First-principles data

Task: estimate the DFT (r2SCAN) result for Nb substituting for vanadium in VMo (Pm-3m, cubic) (substituted fraction x = 1/16).
Answer: electronic density of states near the Fermi level (within about 0.4 eV) 0.806 states/eV per atom

Task: estimate the vdW-DF3-opt2 result for Sr3InO (Pm-3m, cubic).
Answer: electronic density of states near the Fermi level (within about 0.4 eV) 0.685 states/eV per atom

Q: What does r2SCAN+D3(BJ) give for MgAuIn (F-43m) (remark: doubtful)?
A: The electronic density of states near the Fermi level (within about 0.4 eV) is 0.414 states/eV per atom.

Q: What does r2SCAN-L give for Ni substituting for Ga in Heusler Co2MnGa (Fm-3m, cubic) (25% Ni doping)?
A: The electronic density of states near the Fermi level (within about 0.4 eV) is 0.827 states/eV per atom, the spin polarisation in the vicinity of the Fermi level is 14.80 %, the total magnetization of the cell is 19.21 μB and the largest local magnetic moment (spin contribution) is 2.829 μB.

Q: What does DFT (r2SCAN) give for neutral H at an interstitial site in V2NbMoTe8 (Pmm2, orthorhombic) (simulation box of 24 atoms)?
A: The electronic density of states near the Fermi level (within about 0.4 eV) is 0.356 states/eV per atom, the spin polarisation in the vicinity of the Fermi level is 30.89 %, the total magnetization of the cell is 3.484 μB and the largest local magnetic moment (spin contribution) is 1.332 μB.

Q: What does DFT (PBEsol) give for Ag substituting for Zn (site 2 of 2) in CaAu6Zn6 (C2/m, monoclinic) (substituted fraction x = 1/12)?
A: The electronic density of states near the Fermi level (within about 0.4 eV) is 0.293 states/eV per atom.

Q: What does optB88-vdW give for a neutral Se-site vacancy (next to 2 Mo and 1 Nb) in a sheet of NbMoSe4 (simulation box of 36 atoms)?
A: The electronic density of states near the Fermi level (within about 0.4 eV) is 0.487 states/eV per atom.

Task: estimate the hybrid DFT (HSE06) result for Au substituting for Pd in Y3IrPd2Al3 (P31m, trigonal) (substituted fraction x = 1/6) (remark: doubtful: the average over energy may be far from the value at the Fermi level itself, and can even change the other way).
Answer: electronic density of states near the Fermi level (within about 0.4 eV) 0.533 states/eV per atom

Q: What does DFT (PBEsol) give for a neutral He interstitial in SrMg2Zn9 (C2/m) (36-atom cell)?
A: The electronic density of states near the Fermi level (within about 0.4 eV) is 0.287 states/eV per atom.

Task: estimate the r2SCAN+rVV10 result for Ni3In (Pm-3m, cubic).
Answer: electronic density of states near the Fermi level (within about 0.4 eV) 0.724 states/eV per atom, spin polarisation in the vicinity of the Fermi level -53.13 % and largest local magnetic moment (spin contribution) 0.353 μB

Task: estimate the DFT (PBEsol) result for a neutral Ru-on-P antisite defect in Ru3P2 (P-3m1, trigonal) (simulation box of 30 atoms).
Answer: electronic density of states near the Fermi level (within about 0.4 eV) 0.601 states/eV per atom

Task: estimate the EV93 result for a neutral Al-on-Mn antisite in MnCu4ZnAl2 (P4/mmm) (32-atom cell).
Answer: electronic density of states near the Fermi level (within about 0.4 eV) 0.343 states/eV per atom, spin polarisation in the vicinity of the Fermi level -19.31 %, total magnetization of the cell 9.905 μB and largest local magnetic moment (spin contribution) 3.285 μB